[TASK] near-interfacial V_O in an amorphous ZrO2/SiO2 bilayer, both layers amorphous, at a depth of 4.0 Å in amorphous ZrO2 from interface 2, 3-fold coordinated by Zr (remark: one site in one model; the same calculation in HSE06 missed its lab check): transition level above valence band of amorphous ZrO2 (+1/0) = 3.09 eV
[PBEsol on HSE06 geometries] baddeleyite (ZrO2), Sr atom occupying a Zr lattice site, charge -1, spin 1/2, about C1 symmetry, nucleus: Zr with 7 O at 2.03 to 2.32 Å, 3.92 Å from the atom with the most spin (remark: this charge is never the stable one): net spin on the atom (in its Voronoi cell) = 0.008 electrons
[DFT-PBEsol] diffusion of Ga along the fcc Cu Σ5 (310)[001] symmetric tilt GB (remark: the same calculation in r2SCAN missed its lab check): segregation energy from its most stable site in bulk Cu (negative if bound) = -0.21 eV
[r2SCAN+rVV10] polar Pca2₁ ZrO2 with cation-site fractions of 3.12% Ba and 6.25% Nb, stress-free, single Zr29Nb2BaO64 special quasirandom structure, collective polarization reversal through the Pbcm intermediate with oxygen crossing the cation planes: mean travel of the anions relative to the cations = 0.696 Å, effective charge of an anion over its travel = -2.02 e
[DFT-r2SCAN] Ni3Al (No. 221), interstitial He, most stable position, He coordination: 6 Ni (remark: run without spin, though r2SCAN would give the crystal moments): shortest He-Ni distance = 1.75 Å, distance of He from the nearest ideal Ni site = 1.62 Å
[DFT-r2SCAN] GaN, interstitial F complexed with a P atom occupying a N lattice site, charge -1, Cs symmetry, local vibrational mode: the 8th highest of 9, in a phonon gap (remark: the structure may be metastable in r2SCAN): share of the mode's kinetic energy (on the defect's F) = 0.61, share of the mode's kinetic energy (on a Ga 1.95 Å from the defect's F, the higher in share of 2 such) = 0.06, share of the mode's kinetic energy (on a P 2.37 Å from the defect's F) = 0.06, share of the mode's kinetic energy (on a Ga 1.95 Å from the defect's F, the lower in share of 2 such) = 0.06, share of the mode's kinetic energy (on an N 2.40 Å from the defect's F) = 0.05, angle of the motion from the c axis (for the defect's F) = 49 degrees
[DFT-r2SCAN] non-crystalline In-Zn oxide of metal composition In:Zn = 1:3, O atom (bonded to 1 In and 3 Zn; 3.67 Å from the defect) at an O vacancy (charge +2; the missing O was bonded to 1 In and 3 Zn; nearest metals Zn at 2.3 Å, In at 2.3 Å, Zn at 2.6 Å, Zn at 2.7 Å and Zn at 2.7 Å) (remark: such values missed their lab check; a learned potential made the glass): quadrupole coupling C_Q of ¹⁷O = 4.05 MHz, field-gradient asymmetry η = 0.52
[ωB97M-V/SMD//B3LYP-D4] aqueous reaction Hf(OSiH3)2(OH)-OSiH3 + F⁻ (Hf–O cleavage, Hf silicate cluster model), 1 M etchant, 3 more waters treated explicitly, bond from the metal to the incoming group forms first (remark: this method missed its lab check; the metal has fewer neighbors than in many solids, so may react far more easily than its film; the metal may hold too few waters; ωB97M-V's barriers on metals are below measured ones; forms with a further bridge, which can be much lower, were left out): Gibbs energy barrier at 25 °C (largest rise from the reactants or any minimum reached first) = 63.5 kJ/mol, log10 of the Eyring rate per bond in s⁻¹ (25 °C, 1 mol/L of etchant) = 1.7
[RPBE on rescaled rev-vdW-DF2 geometries] Si-terminated PtSi(011) with one Pt atom 4.0 Å below the surface replaced by Zr, shortest axis b, longest axis c (remark: the same calculation in rev-vdW-DF2 missed its lab check on pure metals): substitution energy (Zr taken from solid Zr, Pt returned to solid Pt) = 0.64 eV
[HSE06-D3(BJ)//r2SCAN+rVV10] α-quartz SiO2(10-10) with 7.6 vicinal silanols per nm², etch step (*O)SiF3 + H2O(g) → *OH + SiF3(OH)(g) (H2O breaking the last Si-O back bond; once the site has reacted with 2 HF), 1.31 nm² cell (remark: not checked against measurements): adsorption energy before reaction (negative if bound) = -0.67 eV, reaction energy (from the separated reactants to the separated products) = 0.15 eV, reaction energy (from the separated reactants to the separated products, at the best site found) = 0.07 eV, reaction energy (from the separated reactants to the adsorbed products, before desorption) = -0.62 eV, desorption energy of the gaseous product = 0.77 eV
[DFT-PBEsol] polar orthorhombic (Pca21) Hf0.5Zr0.5O2 with Na on 6.25% of the cation sites and compensating vacancies on 4.69% of the O sites, stress-free, one quasi-random Hf15Zr15Na2O61 cell (remark: not checked against measurements): lattice constant a = 5.215 Å, lattice constant b = 5.046 Å, lattice constant c = 5.097 Å
[HSE06 ΔSCF on r2SCAN geometries] In-Ga-Zn oxide (amorphous, 2:3:1 metal atomic ratio), O atom (neighbours Ga at 1.92 Å (which has 4 O), Ga at 1.97 Å (5 O), Ga at 1.98 Å (4 O), In at 2.43 Å (6 O)), defect-free quenched configuration #6 (remark: not checked against measurements; a learned potential made the glass): core-level O 1s binding-energy shift (relative to its element's mean in the defect-free film) = 0.54 eV